With DFT (r2SCAN), we obtain for C substituting for S in V5S4 in I4/m (1 in 12) a substitution energy E_sub of 2.2 eV.
Calculations on Si-site Sb in Ge₈SiC in Imm2, No. 44 (1 out of 5) with SevenNet-0 (machine-learned potential) (remark: doubtful: it relaxed to a cell whose proportions differ from the given one's by over 8%) yield a substitution energy E_sub of 0.6 eV.
With MACE-MPA-0+D3(BJ) (machine-learned potential), we obtain for As-site Si in Ga₃Al₃As₂Sb₄ in Pmm2, No. 25 (1 out of 8) a substitution energy E_sub of 1.1 eV.
With DFT (PBEsol), we obtain for Sn-site Cd in hexagonal Ti₃Sn (1 out of 6) a substitution energy E_sub of 1.4 eV.
With DFT (r2SCAN), we obtain for Al-site In in LaAlO₃ in Imma, No. 74 (1 out of 12) a substitution energy E_sub of 5.3 eV.
Calculations on C-site Si in V₄In₂CN in P3̄m1, No. 164 (1 out of 4) with hybrid DFT (HSE06) yield a substitution energy E_sub of 2.4 eV.
Calculations on Ru-site Si in RuAl₂ in I4/mmm, No. 139 (1 out of 9) with hybrid DFT (HSE06) yield a substitution energy E_sub of 5.0 eV.
With PET-OMat-S (machine-learned potential), we obtain for Ti-site Sc (next to 4 Co, 4 Ru and 6 Ti) in Ti₃RuCoCu in P4mm, No. 99 (1 out of 12) a substitution energy E_sub of 0.2 eV.
With MS-B86bl, we obtain for a substitutional Bi dopant in V in Im3̄m, No. 229 (1 out of 32) (remark: doubtful: it includes the strain energy of another functional's geometry) a substitution energy E_sub of 0.3 eV.
Calculations on Te-site Bi (3-fold site) in RuFeTe₄ in P2/m, No. 10 (1 out of 16) with r2SCAN+rVV10 yield a substitution energy E_sub of 0.9 eV.
With DFT (LDA), we obtain for Al-site Cd in AgAlSe₂ in P4₂/m, No. 84 (1 out of 8) (remark: doubtful: it includes the strain energy of another functional's geometry) a substitution energy E_sub of 2.2 eV.
With GAM, we obtain for Zn-site Al in Mg₃Pt₃Zn₂ in P6₃/mcm, No. 193 (1 out of 8) (remark: doubtful) a substitution energy E_sub of -0.5 eV.
With MACE-MPA-0 (machine-learned potential), we obtain for Ge-site Sb (9-fold site) in WCoGe in P31m, No. 157 (1 out of 9) a substitution energy E_sub of 1.0 eV.
Calculations on Ga-site Sn (5-fold site) in LaIrPtGa₂ in Cmme, No. 67 (1 out of 12) with PET-MAD-S 1.6 (machine-learned potential) yield a substitution energy E_sub of 0.5 eV.
With MS0, we obtain for O-site Cl (site 2 of 3) in KInGe₂O₆ in C2/c, No. 15 (1 out of 24) (remark: doubtful: it includes the strain energy of another functional's geometry) a substitution energy E_sub of 3.3 eV.
With DFT (PBEsol), we obtain for Zn-site Ga (site 1 of 5) in CuZn₁₅ in P6̄m2, No. 187 (1 out of 45) (remark: doubtful) a substitution energy E_sub of 0.3 eV.